DFT results

| Crystal | System | Functional | Remark | Result |
|---|---|---|---|---|
| amorphous In-Ga-Zn oxide (In:Ga:Zn = 3:1:1) | O atom (bonded to 2 In, 1 Ga and 1 Zn; 3.21 Å from the defect) at an O vacancy holding one H (charge +1; as H on metal; the missing O was bonded to 2 In and 2 Zn; nearest metals Zn at 1.8 Å, In at 2.2 Å, Zn at 2.6 Å, In at 3.1 Å and Ga at 3.1 Å) | HSE06 on r²SCAN geometries | such values missed their lab check; a learned potential made the glass | quadrupole coupling C_Q of ¹⁷O 3.08 MHz |
| amorphous gallium-zinc oxide (1:2 Ga:Zn) | O atom (bonded to 1 Ga and 2 Zn; 4.00 Å from the defect) at an O vacancy holding one H (charge +1; as H on metal; the missing O was bonded to 4 Zn; nearest metals Zn at 1.8 Å, Zn at 2.0 Å, Zn at 2.5 Å, Zn at 3.0 Å and Ga at 3.0 Å) | HSE06 on r²SCAN geometries | such values missed their lab check; a learned potential made the glass | quadrupole coupling C_Q of ¹⁷O 5.24 MHz |
| amorphous indium-gallium oxide (3:1 In:Ga) | O atom (bonded to 3 In and 1 Ga; 2.37 Å from the defect) at an O vacancy holding one H (charge +1; as H on metal; the missing O was bonded to 3 In and 1 Ga; nearest metals In at 2.0 Å, In at 2.2 Å, In at 2.3 Å, Ga at 2.9 Å and In at 3.7 Å) | HSE06 on r²SCAN geometries | such values missed their lab check; a learned potential made the glass | quadrupole coupling C_Q of ¹⁷O -2.34 MHz |
| amorphous indium-gallium oxide (1:1 In:Ga) | O atom (bonded to 2 In and 1 Ga; 3.21 Å from the defect) at an O vacancy (charge 0; the missing O was bonded to 1 In and 2 Ga; nearest metals Ga at 1.4 Å, Ga at 1.6 Å, In at 2.6 Å, In at 3.8 Å and In at 3.9 Å) | HSE06 on r²SCAN geometries | such values missed their lab check; a learned potential made the glass | quadrupole coupling C_Q of ¹⁷O 5.69 MHz |
| amorphous 1:1:2 indium-gallium-zinc oxide | O atom (neighbours In at 2.13 Å (which has 5 O), In at 2.21 Å (5 O), In at 2.23 Å (6 O), In at 2.27 Å (6 O); 2.52 Å from the defect) at interstitial H (charge -1; as H on metal; nearest metals Zn at 1.5 Å, In at 2.0 Å, In at 3.3 Å, Zn at 3.6 Å and In at 3.7 Å) | LAK on r²SCAN geometries | such values missed their lab check; a learned potential made the glass; usually not the lowest form at this charge; includes a lasting rearrangement of the glass | quadrupole coupling C_Q of ¹⁷O -3.16 MHz; field-gradient asymmetry η 0.47 |
| amorphous In-Ga-Zn oxide (In:Ga:Zn = 4:2:3) | O atom (bonded to 3 In; 2.90 Å from the defect) at an O vacancy (charge +2; the missing O was bonded to 1 In, 1 Ga and 1 Zn; nearest metals Zn at 2.2 Å, In at 2.2 Å, Ga at 2.3 Å, Zn at 3.3 Å and In at 3.4 Å) | HSE06 on r²SCAN geometries | such values missed their lab check; a learned potential made the glass; the sign means little, as η is near 1 | quadrupole coupling C_Q of ¹⁷O 5.31 MHz |
| amorphous In₂O₃ | O atom (bonded to 4 In; to 3 In without the defect; 2.99 Å from the defect) at interstitial H (charge -1; as a hydroxyl; nearest metals In at 2.6 Å, In at 2.7 Å, In at 2.7 Å, In at 3.2 Å and In at 3.2 Å) | HSE06 on r²SCAN geometries | such values missed their lab check; a learned potential made the glass; it may ionize in a larger cell; metals trap two of the electrons, and in HSE06 such forms are almost never as stable as charge +1; includes a lasting rearrangement of the glass | quadrupole coupling C_Q of ¹⁷O -2.47 MHz |
| InGaZnO₄ quenched into the amorphous state at 3 K ps⁻¹ | O atom (bonded to 2 In, 1 Ga and 1 Zn; 3.96 Å from the defect) at interstitial H (charge +1; as a hydroxyl; nearest metals Ga at 2.5 Å, Ga at 2.6 Å, In at 2.6 Å, In at 2.7 Å and In at 2.7 Å) | r2SCAN | such values missed their lab check; a learned potential made the glass; the sign means little, as η is near 1 | quadrupole coupling C_Q of ¹⁷O -3.21 MHz; field-gradient asymmetry η 1 |
| amorphous 2:1:2 indium-gallium-zinc oxide | O atom (bonded to 3 In and 1 Ga at 1.95 to 2.34 Å), non-defective cell, melt-quench realization 2 | HSE06 on r²SCAN geometries | such values missed their lab check; a learned potential made the glass | quadrupole coupling C_Q of ¹⁷O -1.25 MHz |
| amorphous indium-gallium oxide (2:1 In:Ga) | O atom (bonded to 2 In and 2 Ga; to 2 In and 1 Ga without the defect; 3.65 Å from the defect) at an O vacancy (charge +2; the missing O was bonded to 1 In and 2 Ga; nearest metals Ga at 2.3 Å, Ga at 2.4 Å, In at 2.4 Å, Ga at 3.1 Å and Ga at 3.1 Å) | r2SCAN | such values missed their lab check; a learned potential made the glass; the structure isn't a minimum in HSE06; includes a lasting rearrangement of the glass | quadrupole coupling C_Q of ¹⁷O 3.71 MHz; field-gradient asymmetry η 0.48 |
| amorphous 1:1:4 indium-gallium-zinc oxide | O atom (bonded to 1 In, 1 Ga and 1 Zn; 3.55 Å from the defect) at an O vacancy holding one H (charge +1; as H on metal; the missing O was bonded to 1 Ga and 2 Zn; nearest metals Zn at 1.9 Å, Ga at 1.9 Å, Zn at 2.3 Å, Zn at 3.5 Å and In at 3.6 Å) | HSE06 on r²SCAN geometries | such values missed their lab check; a learned potential made the glass | quadrupole coupling C_Q of ¹⁷O 5.25 MHz |
| amorphous In-Ga-Zn oxide (In:Ga:Zn = 2:1:1) | O atom (bonded to 3 In; 3.11 Å from the defect) at an O vacancy holding one H (charge -1; as H on metal; the missing O was bonded to 3 In and 1 Ga; nearest metals In at 1.8 Å, In at 2.4 Å, Ga at 2.6 Å, In at 3.5 Å and In at 3.6 Å) | LAK on r²SCAN geometries | such values missed their lab check; a learned potential made the glass; it may ionize in a larger cell; metals trap two of the electrons, and in HSE06 such forms are almost never as stable as charge +1; includes a lasting rearrangement of the glass | quadrupole coupling C_Q of ¹⁷O 4.20 MHz |